Computed values

Within DFT (PBE), CGaGeTa in P3m1, no. 156 (in the unit cell of GaVCGe) is found to have an electronic density of states near the Fermi level (within about 0.2 eV) of 0.385 states/eV per atom.
NiSiV in F-43m, no. 216 was studied in DFT (PBE), where its magnetic moment equals 0.31 μB per atom.
Within DFT (PBE), CdMg2Te4Zn in R3m, no. 160 is found to have an electron effective mass of 0.12 m_e.
Within DFT (PBEsol), Sr2AlNbO6 in P4/mmm (remark: doubtful) is found to have an electron effective mass of 0.40 m_e.